Simulation summary

Calculations on Y₂S₂Se (space group #71) with MVS (remark: doubtful) yield a directionally averaged hole effective mass (harmonic mean) of 0.737 m₀.
Calculations on a nanosheet of H₃CdSI₃ (space group #1) (thickness of 2 layers) with GAM yield a directionally averaged hole effective mass (harmonic mean) of 1.353 m₀.
With rSCAN, we obtain for ScBiGa₄Al₂N₈ (space group #6) a directionally averaged hole effective mass (harmonic mean) of 0.815 m₀.
Calculations on SrW₂S₆ (space group #12) with r²SCAN (remark: doubtful) yield a directionally averaged hole effective mass (harmonic mean) of 0.662 m₀.